Computed values

DFT (r2SCAN) run on Cr10MnCu intermetallic (space group C2/m) (remark: doubtful) finished: average distance d_avg from Cu to the 14 nearest atoms = 2.749 Å, average distance d_avg from Mn to the 14 nearest atoms = 2.752 Å